Within r²SCAN+rVV10, the (001) surface of Dy2NiSb4 in P-4m2 (no spin) is found to have a surface energy σ of 0.98 J m-2.

TcCuAl2 in P4/mmm, #123 was studied in r²SCAN, from the Fermi surface, where its mean plasma energy ħω_p equals 5.04 eV.

ordered Mg0.2Zn0.8S in I-4, #82 was studied in HSE06 hybrid DFT, where its calculated E_g equals 3.65 eV.

Within G0W0@r²SCAN, ZnInAsSe in R3m, #160 is found to have a calculated electronic energy gap E_g in the G0W0 approximation of 1.16 eV.

Within r²SCAN+rVV10, chalcopyrite silver indium selenide in I-42d, #122 is found to have a ρ_calc of 5.71 g cm⁻³, a decomposition energy ΔE_d (compound minus competing phases) of -19 meV/atom and an atomisation energy per atom of 3.29 eV atom⁻¹. In the lab, AgInSe2 (I-42d) shows a density of 5.81 g/cm³ (chalcopyrite, X-ray) and a cohesive energy of 3.122 eV per atom (heat of atomization).

Sulfur in an interstitial position in MnCo2 in P-3m1, #164 was studied in r2SCAN meta-GGA, where its binding energy of a single interstitial S atom equals -1.64 eV, its change in cell volume induced by one extra sulfur atom equals 18.4 Å^3 and its total magnetic moment of the cell with one extra S atom relative to the pristine cell equals 0.05 μ_B.

Within derived from a search for surface states (r²SCAN), Sr2MgUO6 in P2_1/c, #14 (remark: may differ on a face or cut of like energy) is found to have a surface band gap as a percentage of the bulk gap at the semi-local level of 64 %.

cesium hexachlorogermanate (Cs2GeCl6) in Fm-3m, #225 was studied in r²SCANh, where its formation enthalpy equals -1.67 eV atom⁻¹. In the lab, Cs2GeCl6 (Fm-3m) shows a formation enthalpy of -1451 kJ/mol (single crystal, 298 K).